- monoclinic VSbO5 [C2/c], neutral Sb_{V} defect, relative to the pure elements, supercell of 28 atoms: r2SCAN+D3(BJ)-ATM (remark: doubtful: it includes the strain energy of another functional's geometry) defect formation energy 4.8 eV
- Mg2Cd2SeTe3 [R3m], neutral Se interstitial, 32-atom cell, from the pure elements: HSE defect formation energy 1.2 eV
- tetragonal Fe5CoPt2 [I4/mmm], neutral Fe_{Pt} defect, relative to the pure elements, supercell of 32 atoms: r²SCAN (remark: doubtful: it includes the strain energy of another functional's geometry) defect formation energy 0.9 eV
- tetragonal ordered LiIn0.5Al0.5Se2 [I-42m], neutral Al_{In} defect, relative to the pure elements, supercell of 40 atoms: r²SCAN defect formation energy -0.7 eV
- triclinic Ta2Mo13 [P-1], neutral V_{Mo} defect (site 4 of 7), in the molybdenum-rich limit, using a cell of 30 atoms: HSE (remark: doubtful: it includes the strain energy of another functional's geometry) defect formation energy 4.2 eV
- Ag4CuIn3 [P3m1], neutral Cu vacancy, 32-atom cell, from the pure elements: GGA-PBEsol (remark: doubtful: the cells may differ in a second way, such as a distortion that only some of them made, so their differences needn't come from the stated change) defect formation energy 0.2 eV
- triclinic Y8GaAl2 [P-1], neutral V_{Y} defect (next to 3 Al, 1 Ga and 7 Y), relative to the pure elements, supercell of 33 atoms: GGA-PBEsol (remark: doubtful: it relaxed to a cell whose proportions differ from the given one's by over 8%) defect formation energy 1.3 eV
- rhombohedral YTa2Ni9 [R-3m], neutral V_{Ni} defect (10-fold site), relative to the pure elements, supercell of 36 atoms: r²SCAN defect formation energy 2.0 eV
- tetragonal Sc2TiPt9 [P4/mmm], neutral V_{Sc} defect, relative to the pure elements, supercell of 24 atoms: PET-OMat-S (machine-learned potential) defect formation energy 5.0 eV
- triclinic AgIn6Au5Sn3 [P1], neutral V_{Sn} defect (site 2 of 3), relative to the pure elements, supercell of 30 atoms: optB88-vdW (remark: doubtful: it includes the strain energy of another functional's geometry) defect formation energy 0.3 eV
- orthorhombic TaNbMoP3 [Amm2], neutral V_{P} defect (next to 2 Nb and 4 Ta), relative to the pure elements, supercell of 30 atoms: HSE (remark: doubtful: it includes the strain energy of another functional's geometry) defect formation energy 4.6 eV
- tetragonal TiNb2Sn [P4_2/mmc], neutral Sn_{Nb} defect, relative to the pure elements, supercell of 32 atoms: HSE (remark: doubtful: it includes the strain energy of another functional's geometry) defect formation energy 0.1 eV
- AlBiO4 [Cmmm], neutral Al-on-Bi antisite, 24-atom cell, from the pure elements: rMS-RPBEl (remark: doubtful: it includes the strain energy of another functional's geometry) defect formation energy -3.6 eV
- SrBi2SnO6 [R3], neutral O interstitial, 30-atom cell, from the pure elements: GGA-PBEsol defect formation energy 0.6 eV
- YbRh2 [Fd-3m], neutral Rh vacancy, 24-atom cell, Yb-rich: r²SCAN (remark: doubtful: it includes the strain energy of another functional's geometry) defect formation energy 0.6 eV
- monoclinic LiRuBi2O6 [P2_1/c], neutral V_{Li} defect, relative to the pure elements, supercell of 40 atoms: GGA-PBEsol (remark: not the ground state; doubtful) defect formation energy 3.4 eV
- orthorhombic ordered Hg0.75Zn0.25S0.5Se0.5 [Cmm2], neutral V_{S} defect, relative to the pure elements, supercell of 32 atoms: HSE (remark: doubtful: it includes the strain energy of another functional's geometry) defect formation energy 1.9 eV
- orthorhombic V2Cr2GaSe8 [Imm2], neutral Vac_{Se} defect (next to 2 Cr and 1 V), relative to the pure elements, supercell of 26 atoms: HSE (remark: doubtful: it includes the strain energy of another functional's geometry) defect formation energy 1.1 eV
- tetragonal Pd3Ge [I4/mcm], neutral V_{Pd} defect (12-fold site), in the germanium-rich limit, using a cell of 32 atoms: TPSS (remark: doubtful: it includes the strain energy of another functional's geometry) defect formation energy 1.1 eV
- rhombohedral Ca2LaTaO6 [R-3], neutral V_{O} defect, relative to the pure elements, supercell of 30 atoms: HSE defect formation energy 6.6 eV
- ordered NiSe0.5S1.5, neutral V_{S} defect in a sheet, relative to the pure elements, supercell of 36 atoms: HSE defect formation energy 0.8 eV
- tetragonal FrRb2Au3 [P4/mmm], neutral V_{Au} defect (next to 6 Au, 4 Fr and 4 Rb), relative to the pure elements, supercell of 24 atoms: HSE (remark: doubtful: it includes the strain energy of another functional's geometry) defect formation energy 0.2 eV
- tetragonal ordered Cs1.5Rb0.5Te [P-4m2], neutral V_{Cs} defect (site 1 of 3), relative to the pure elements, supercell of 24 atoms: r2SCAN+D4 defect formation energy 2.9 eV
- monoclinic B7P4AsSb2 [Cm], neutral Li_{i} defect, relative to the pure elements, supercell of 42 atoms: GGA-PBEsol defect formation energy 1.2 eV